DFT results

We ran r2SCAN+rVV10 on Mg3WO6 [R3] and found that its bulk modulus is 161 GPa.

When Ti2PTe2 [R-3m] is calculated with r2SCAN+D4, the bulk modulus is 42 GPa.

We ran r2SCAN+rVV10 on Pb<sub>2</sub>Cs<sub>2</sub>Se<sub>3</sub> [#15] and found that its bulk modulus is 21 GPa.

We ran r2SCAN meta-GGA on HoIrCu [Imma] and found that its bulk modulus is 159 GPa.

We ran r2SCAN+rVV10 on Zn7P10 [Fdd2] and found that its bulk modulus is 80 GPa.

When spinel Ni<sub>3</sub>S<sub>4</sub> is calculated with r2SCAN+rVV10, the bulk modulus is 111 GPa.

When MoZnTeO<sub>6</sub> [#18] is calculated with r2SCAN+rVV10, the bulk modulus is 71 GPa.

When Pb2Ti3O8 [C2/m] is calculated with r2SCAN+rVV10, the bulk modulus is 95 GPa.

When LaMg2Ni [Cmcm] is calculated with r2SCAN meta-GGA, the bulk modulus is 53 GPa.

When Sn<sub>2</sub>Ag<sub>3</sub>La [#191] is calculated with r2SCAN+rVV10, the bulk modulus is 78 GPa.

We ran r2SCAN+rVV10 on Pb4Bi2Te7 [R-3m] and found that its bulk modulus is 36 GPa.

We ran r2SCAN+D4 on HgC<sub>4</sub>N<sub>2</sub>H<sub>14</sub>Br<sub>4</sub> [#14] and found that its bulk modulus is 18 GPa.

When VIn<sub>16</sub>Sc<sub>15</sub>S<sub>48</sub> [#1] is calculated with DFT-LDA, the bulk modulus is 41 GPa.

We ran r2SCAN meta-GGA on Mo<sub>4</sub>Gd<sub>4</sub>O<sub>11</sub> [#55] and found that its bulk modulus is 178 GPa.

We ran r2SCAN+rVV10 on In<sub>32</sub>P<sub>31</sub>S [#215] and found that its bulk modulus is 67 GPa.

When FeHf<sub>2</sub>Ge<sub>2</sub> [#12] is calculated with r2SCAN meta-GGA, the bulk modulus is 146 GPa.

We ran r2SCAN+rVV10 on MoMgBa<sub>2</sub>O<sub>6</sub> [#225] and found that its bulk modulus is 140 GPa.

We ran r2SCAN meta-GGA on TiNiSb [F-43m] and found that its bulk modulus is 132 GPa.

When Hf<sub>6</sub>ZnN<sub>3</sub> [#11] is calculated with r2SCAN+rVV10, the bulk modulus is 172 GPa.

We ran r2SCAN meta-GGA on ZnLa<sub>6</sub>Si<sub>2</sub> [#71] and found that its bulk modulus is 37 GPa.

When NiCuS<sub>2</sub> [#160] is calculated with r2SCAN+rVV10, the bulk modulus is 105 GPa.

We ran r2SCAN meta-GGA on Zr<sub>5</sub>Si<sub>3</sub>N [#193] and found that its bulk modulus is 158 GPa.

When GaHfCo<sub>2</sub> [#225] is calculated with r2SCAN meta-GGA, the bulk modulus is 164 GPa.

When Ga<sub>3</sub>Ru<sub>4</sub>Ta [#139] is calculated with r2SCAN meta-GGA, the bulk modulus is 244 GPa.

We ran r2SCAN+U+rVV10 on Ti8O13 [R-3] and found that its bulk modulus is 164 GPa.

When PdCo<sub>8</sub> [#139] is calculated with r2SCAN meta-GGA, the bulk modulus is 199 GPa.

We ran r2SCAN meta-GGA on CdGa2SnAs4 [I-42m] and found that its bulk modulus is 63 GPa.

When SmCuSn [P63mc] is calculated with r2SCAN meta-GGA, the bulk modulus is 81 GPa.

When AlHgSbTe [#160] is calculated with r2SCAN+rVV10, the bulk modulus is 50 GPa.

When Ta<sub>2</sub>YN<sub>4</sub> [#63] is calculated with DFT (PBEsol), the bulk modulus is 267 GPa.

When Rh<sub>2</sub>LiSb [#225] is calculated with r2SCAN+rVV10, the bulk modulus is 172 GPa.

When BiK<sub>3</sub>O<sub>4</sub> [#2] is calculated with r2SCAN meta-GGA, the bulk modulus is 38 GPa.